Computed values

With GGA-PBEsol, we obtain for LuZrCoNiAl in Pmm2, orthorhombic a volume of 16.3 Å³ per atom.
With GAM, we obtain for BaSr2Te2S in C2/c, monoclinic a volume of 38.1 Å³ per atom.
Calculations on CsKCd2P2 in C2/m with r²SCAN yield a volume of 30.3 Å³ per atom.
With HSE, we obtain for Ta5VCr2 in I4/mmm, tetragonal a volume of 15.9 Å³ per atom.
With GGA-PBEsol, we obtain for V3Ag2 in I4/mmm a volume of 14.5 Å³ per atom.
Calculations on iridium pernitride in P21/c, monoclinic with GGA-PBEsol yield a volume of 9.0 Å³ per atom.
Calculations on Cu2HgSnSe2S2 in Fmm2, orthorhombic with HSE yield a volume of 23.2 Å³ per atom.
Calculations on ordered Al0.25In0.75As in P-43m, cubic with r²SCAN yield a volume of 26.9 Å³ per atom.
With r²SCAN, we obtain for HfZr5C4N2 in C2/m, monoclinic a volume of 12.7 Å³ per atom.
With r²SCAN, we obtain for ordered Sn0.6Ge0.4 in Imma, orthorhombic a volume of 30.2 Å³ per atom.
With r2SCAN+D3(BJ), we obtain for Sr2CuGe2O7 in P-421m a volume of 14.8 Å³ per atom.
With SevenNet-0 (machine-learned potential), we obtain for strontium mononitride in C2/m, monoclinic a volume of 21.9 Å³ per atom.
Calculations on MnRuCoSn in F-43m, cubic with r²SCAN yield a volume of 14.3 Å³ per atom.
With HSE, we obtain for Ba2SeH2 in I4/mmm, tetragonal a volume of 24.2 Å³ per atom.
With GGA-PBEsol, we obtain for Zr4MoGe3 in I4/mcm, tetragonal a volume of 18.0 Å³ per atom.
Calculations on Pt4CuGa in C2/m, monoclinic with SevenNet-0 (machine-learned potential) yield a volume of 14.8 Å³ per atom.
Calculations on Ba3Sr3Mg3Zn2HgN3 in Pmmm with HSE yield a volume of 26.1 Å³ per atom.
With PET-OMAD-S (machine-learned potential), we obtain for ordered WSi1.5Ge0.5 in Amm2, orthorhombic a volume of 13.9 Å³ per atom.
Calculations on Mn3FeIr12 in Im-3m, cubic with SevenNet-0 (machine-learned potential) yield a volume of 13.9 Å³ per atom.
With GGA-PBEsol, we obtain for Hg2MgZn7Se2Te8 in Cm, monoclinic a volume of 28.5 Å³ per atom.
With r²SCAN, we obtain for CsCu3SSe in Cm a volume of 28.4 Å³ per atom.
With HISS+SOC, we obtain for Mg3Y2Cu2 in Cmmm, orthorhombic (remark: doubtful: it relaxed to a cell whose proportions differ from the given one's by over 8%) a volume of 22.6 Å³ per atom.
Calculations on NaAgGa2Te4 in I-42m, tetragonal with GGA-PBEsol yield a volume of 31.5 Å³ per atom.
With r²SCAN, we obtain for Ga6P5Sb in Cm, monoclinic a volume of 21.6 Å³ per atom.